First-principles data

Q: What does DFT (r2SCAN) give for BaCaO6Ti2 [P4/mmm, #123]?
A: The effective mass of electrons is 0.62 mₑ.

Q: What does revPBE+D3(BJ) give for AlB3N3P [Pmm2, #25] (remark: doubtful)?
A: The effective mass of electrons is 0.61 mₑ.

Q: What does DFT (PBEsol) give for BGa2P3 [Imm2, #44] (at 20 GPa) (remark: doubtful)?
A: The effective mass of electrons is 0.28 mₑ.

Q: What does AM05 give for Ca3LaO12Ta3 [R3m, #160]?
A: The effective mass of electrons is 0.74 mₑ.

Q: What does SCC-DFTB (tight binding) give for BC8 C (+2.4% biaxial strain in the (110) plane)?
A: The effective mass of electrons is 0.53 mₑ.
In experiments on unstrained C (diamond, Fd-3m), the electron mass is 0.386 m_e (single crystal, conductivity, time-resolved cyclotron resonance).

Task: estimate the DFT (PBEsol) result for In2GeSnO7 [Cm].
Answer: effective mass of electrons 0.22 mₑ

Task: estimate the DFT (PBE) result for BaHf2O6Sr [R3m, #160] (remark: doubtful).
Answer: effective mass of electrons 0.48 mₑ

Task: estimate the DFT-LDA result for Se [P3_121, #152] (remark: doubtful: the gap is so narrow that the bands may be inverted).
Answer: effective mass of electrons 0.05 mₑ

Task: estimate the GLLB-SC result for O6Sr2WZn [P2_1/c, #14] (remark: doubtful).
Answer: effective mass of electrons 2.76 mₑ

Q: What does DFT (PBE) give for Cd4SSeTe2 [Pm, #6] (at 1.5 GPa)?
A: The effective mass of electrons is 0.06 mₑ.

Task: estimate the DFT (PBEsol) result for Lu2O7Si2 [Fd-3m, #227] (+0.5% uniaxial strain along [110]) (remark: doubtful).
Answer: effective mass of electrons 1.14 mₑ

Task: estimate the GFN1-xTB (tight binding) result for TiSi3C4 [P3m1] (-4.5% uniaxial strain along [11-20]).
Answer: effective mass of electrons 1.47 mₑ

Task: estimate the DFT (PBEsol) result for cubic perovskite AlLaO3 (+1% uniaxial strain along [110]).
Answer: effective mass of electrons 0.52 mₑ

Task: estimate the DFT-LDA result for CaPbTe2 [P4/mmm, #123] (+2.4% biaxial strain in the (001) plane, other dimensions held).
Answer: effective mass of electrons 0.13 mₑ

Q: What does GLLB-SC give for O12S3Sn2 [R-3, #148]?
A: The effective mass of electrons is 2.22 mₑ.

Task: estimate the RPBE result for HfO4Si [F-43m, #216].
Answer: effective mass of electrons 0.51 mₑ